DFT results

revPBE run on ordered Sr0.5Ca0.5RuO3 in P4/mmm, no. 123, under 12 GPa finished: calculated band gap = 0.00 eV
PBEsol run on HoAuSn in F-43m, +1% biaxial strain in the (001) plane finished: density of states within about 0.2 eV of the Fermi level = 1.954 states/eV per atom, mean Fermi velocity = 0.974 10⁵ m/s, spin polarisation near the Fermi level = -85.73 %, largest spin moment on one atom = 3.573 μB, energy relative to the unstrained cell = 0.487 meV/atom, mean in-plane stress, positive in tension = 1.219 GPa
rev-vdW-DF2 run on zinc dichloride in P-3m1, no. 164 (remark: without LO-TO splitting) finished: highest zone-center phonon = 251 cm⁻¹
PBE run on Tb2Hf2Co4Ge7 in I4/mmm, no. 139 finished: formation energy = -0.55 eV per atom